Computed values

formula; functional; remark; thermodynamic threshold energy at 0 K [eV]
the gas-phase dissociative ionization e⁻ + Hf(OMe)4(CO) → Hf(OMe)4⁺ + CO + 2 e⁻; ωB97M-V//ωB97X-D3(BJ); not checked against measurements; 9.22
dissociative ionization of gaseous Rh(CO)4 to Rh(CO)3⁺ + CO + 2e⁻ by electron impact; B2GP-PLYP-D3(BJ)//ωB97X-D3(BJ); not checked against measurements; 8.67